Computed values

According to r2SCAN, NiLa3 in Pnma has a ⟨V_Bader⟩(La) of 31.9 Å³ and a ⟨V_Bader⟩(Ni) of 26.3 Å³. According to r2SCAN, InBa2F8 in P-1 has a ⟨V_Bader⟩(Ba) of 23.5 Å³, a ⟨V_Bader⟩(In) of 11.1 Å³ and a ⟨V_Bader⟩(F) of 14.5 Å³. At the r2SCAN level, K3NaCd2F9 in P-3m1 shows a ⟨V_Bader⟩(K) of 20.7 Å³, a ⟨V_Bader⟩(Na) of 7.2 Å³, a ⟨V_Bader⟩(Cd) of 12.8 Å³ and a ⟨V_Bader⟩(F) of 16.3 Å³. According to r2SCAN, YMgIr4 in F-43m has a ⟨V_Bader⟩(Y) of 13.8 Å³, a ⟨V_Bader⟩(Mg) of 6.0 Å³ and a ⟨V_Bader⟩(Ir) of 20.8 Å³. At the r2SCAN+rVV10 level, C14H15N3O3 in P-1 shows a ⟨V_Bader⟩(C) of 9.8 Å³, a ⟨V_Bader⟩(H) of 5.0 Å³, a ⟨V_Bader⟩(O) of 17.4 Å³ and a ⟨V_Bader⟩(N) of 13.0 Å³. According to r2SCAN, RuNbCa in P4/nmm has a ⟨V_Bader⟩(Ca) of 16.4 Å³, a ⟨V_Bader⟩(Nb) of 17.4 Å³ and a ⟨V_Bader⟩(Ru) of 35.6 Å³. At the r2SCAN level, AlVTi2 in Cmcm shows a ⟨V_Bader⟩(Ti) of 13.1 Å³, a ⟨V_Bader⟩(V) of 17.0 Å³ and a ⟨V_Bader⟩(Al) of 21.0 Å³. According to r2SCAN, InZnBiF6 in P312 has a ⟨V_Bader⟩(Bi) of 18.5 Å³, a ⟨V_Bader⟩(Zn) of 8.7 Å³, a ⟨V_Bader⟩(In) of 31.0 Å³ and a ⟨V_Bader⟩(F) of 17.2 Å³. At the r2SCAN+U level, Li3Mn2Cl8 in C2/m shows a ⟨V_Bader⟩(Li) of 3.6 Å³, a ⟨V_Bader⟩(Mn) of 10.4 Å³ and a ⟨V_Bader⟩(Cl) of 29.7 Å³. At the r2SCAN level, Hf3Zr3FeGa2 in P-62m shows a ⟨V_Bader⟩(Hf) of 18.2 Å³, a ⟨V_Bader⟩(Zr) of 17.5 Å³, a ⟨V_Bader⟩(Fe) of 21.0 Å³ and a ⟨V_Bader⟩(Ga) of 24.3 Å³. At the r2SCAN+rVV10 level, CrAlTe4 in P2/m shows a ⟨V_Bader⟩(Al) of 7.7 Å³, a ⟨V_Bader⟩(Cr) of 11.9 Å³ and a ⟨V_Bader⟩(Te) of 35.8 Å³. According to r2SCAN, Ag4Cu in P4/nmm has a ⟨V_Bader⟩(Cu) of 12.2 Å³ and a ⟨V_Bader⟩(Ag) of 17.1 Å³. According to r2SCAN, Ni2Y2Sb in P4/mbm has a ⟨V_Bader⟩(Y) of 15.5 Å³, a ⟨V_Bader⟩(Ni) of 19.0 Å³ and a ⟨V_Bader⟩(Sb) of 30.0 Å³. At the r2SCAN level, InHf2B in P63/mmc shows a ⟨V_Bader⟩(Hf) of 15.0 Å³, a ⟨V_Bader⟩(In) of 29.6 Å³ and a ⟨V_Bader⟩(B) of 16.3 Å³. According to r2SCAN, V2SnBaO8 in C2/m has a ⟨V_Bader⟩(Ba) of 25.8 Å³, a ⟨V_Bader⟩(Sn) of 9.7 Å³, a ⟨V_Bader⟩(V) of 7.7 Å³ and a ⟨V_Bader⟩(O) of 17.0 Å³. At the r2SCAN level, ZnVNb2 in P4/mmm shows a ⟨V_Bader⟩(Nb) of 17.2 Å³, a ⟨V_Bader⟩(V) of 12.8 Å³ and a ⟨V_Bader⟩(Zn) of 16.0 Å³. According to r2SCAN, Ti2Pr6O6S7 in P21/m has a ⟨V_Bader⟩(Pr) of 18.1 Å³, a ⟨V_Bader⟩(Ti) of 7.8 Å³, a ⟨V_Bader⟩(O) of 13.6 Å³ and a ⟨V_Bader⟩(S) of 26.6 Å³. According to r2SCAN, Co5TaSc2B2 in P4/mbm has a ⟨V_Bader⟩(Sc) of 9.6 Å³, a ⟨V_Bader⟩(Ta) of 14.4 Å³, a ⟨V_Bader⟩(Co) of 13.2 Å³ and a ⟨V_Bader⟩(B) of 8.8 Å³. At the r2SCAN+rVV10 level, InNa3K2Cl6 in C2/m shows a ⟨V_Bader⟩(K) of 20.5 Å³, a ⟨V_Bader⟩(Na) of 9.4 Å³, a ⟨V_Bader⟩(In) of 29.6 Å³ and a ⟨V_Bader⟩(Cl) of 35.3 Å³. At the r2SCAN level, CsZn4(BO3)3 in P2/c shows a ⟨V_Bader⟩(Cs) of 33.5 Å³, a ⟨V_Bader⟩(Zn) of 10.6 Å³, a ⟨V_Bader⟩(B) of 1.6 Å³ and a ⟨V_Bader⟩(O) of 15.7 Å³. At the r2SCAN level, WV4Nb in F-43m shows a ⟨V_Bader⟩(Nb) of 15.5 Å³, a ⟨V_Bader⟩(V) of 12.5 Å³ and a ⟨V_Bader⟩(W) of 21.9 Å³. According to r2SCAN, GaCu3Y4 in Pmm2 has a ⟨V_Bader⟩(Y) of 18.0 Å³, a ⟨V_Bader⟩(Cu) of 25.6 Å³ and a ⟨V_Bader⟩(Ga) of 28.8 Å³. At the r2SCAN level, PbAuHo in F-43m shows a ⟨V_Bader⟩(Ho) of 17.8 Å³, a ⟨V_Bader⟩(Au) of 28.5 Å³ and a ⟨V_Bader⟩(Pb) of 30.8 Å³. At the r2SCAN level, InVO4 in C2/m shows a ⟨V_Bader⟩(In) of 12.4 Å³, a ⟨V_Bader⟩(V) of 6.7 Å³ and a ⟨V_Bader⟩(O) of 14.5 Å³.